Calculated properties

Compound	System	Functional	Lattice constant a [Å]	Mean distance to the nearest neighbour [Å]	Height between the outermost atoms [Å]	Spacing of the two layers' centres [Å]
tungsten diselenide (WSe₂)	2D sheet, two monolayers in the same orientation, selenium above tungsten	rev-vdW-DF2	3.301	2.543	9.950	6.584